Calculated properties

mBEEF gives substitutional Br on the P site in P<sub>2</sub>SbSe<sub>3</sub>Y<sub>6</sub> [P-1] (1/6 substitution) a density of states within about 0.4 eV of the Fermi level of 0.349 states/eV per atom.